First-principles data

Formula, Case, Theory, Remark, Result
the aqueous equilibrium [Sn(OH)4(H2O)2] + HF ⇌ [SnF(OH)3(H2O)2] + H2O, -, ωB97M-V/SMD//B3LYP-D4 with 12 explicit outer waters, "not checked against measurements, and ωB97M-V/SMD's mean absolute error on binding constants is 1.8 log units", base-10 logarithm of the equilibrium constant at 25 °C 3.8; ΔrG° at 25 °C -21.6 kJ mol⁻¹
ligand substitution in water ([VO2(H2O)4]⁺ + C2H4O2 ⇄ [VO2(C2H4O2)(H2O)3]⁺ + H2O), "ligand, in any protonation state: acetate", ωB97M-V/SMD//B3LYP-D4 with 12 explicit outer waters, "not checked against measurements, and ωB97M-V/SMD's mean absolute error on binding constants is 1.8 log units", base-10 logarithm of the equilibrium constant at 25 °C -0.7; ΔrG° at 25 °C 3.8 kJ mol⁻¹
addition of neutral HF to [Ge(OH)4] yielding [GeF(OH)3(H2O)] in aqueous medium, -, LC-ωPBE-D3(BJ)/SMD//B3LYP-D4 with no outer waters, "not checked against measurements, and ωB97M-V/SMD's mean absolute error on binding constants is 8.1 log units", base-10 logarithm of the equilibrium constant at 25 °C 2.0
conversion of [MoO4]²⁻ and H4SiO4 to [MoO3(H2SiO4)]²⁻ and H2O in the aqueous phase, "ligand, in any protonation state: silicate", DLPNO-CCSD(T)/CBS//B3LYP-D4 plus ωB97M-V/SMD solvation with no outer waters, "not checked against measurements, and ωB97M-V/SMD's mean absolute error on binding constants is 8.1 log units", base-10 logarithm of the equilibrium constant at 25 °C -2.6
aqueous equilibrium [TaO(OH)4(H2O)]⁻ + C6H6O2 ⇌ [TaO(C6H4O2)(OH)2(H2O)]⁻ + 2 H2O, "ligand, in any protonation state: catecholate", ωB97M-V/SMD//B3LYP-D4 with 12 explicit outer waters plus a DLPNO-CCSD(T) correction found without them, "not checked against measurements, and ωB97M-V/SMD's mean absolute error on binding constants is 1.8 log units", base-10 logarithm of the equilibrium constant at 25 °C 9.5
"substitution step from [WO3(OH)]⁻ to [WO2(C4H4O6)(OH)]⁻ in water (C4H6O6 consumed, H2O released)", "ligand, in any protonation state: L-tartrate", PBE0-D3(BJ)/SMD//B3LYP-D4 with no outer waters, "not checked against measurements, and ωB97M-V/SMD's mean absolute error on binding constants is 8.1 log units", base-10 logarithm of the equilibrium constant at 25 °C 5.7
the aqueous equilibrium [CrO2F2(OH)]⁻ + HF ⇌ [CrO2F3]⁻ + H2O, -, DLPNO-CCSD(T)/CBS//B3LYP-D4 plus ωB97M-V/SMD solvation with no outer waters, "not checked against measurements, and ωB97M-V/SMD's mean absolute error on binding constants is 8.1 log units; a large T1 diagnostic", base-10 logarithm of the equilibrium constant at 25 °C 4.0
aqueous-phase complexation reaction Ti(OH)4(H2O)2 + C10H16N2O8 ⇌ Ti(C10H12N2O8)(H2O) + 5 H2O, "ligand, in any protonation state: ethylenediaminetetraacetate", ωB97M-V/SMD//B3LYP-D4 with no outer waters, "not checked against measurements, and ωB97M-V/SMD's mean absolute error on binding constants is 8.1 log units", base-10 logarithm of the equilibrium constant at 25 °C 27.6; ΔrG° at 25 °C -157.6 kJ mol⁻¹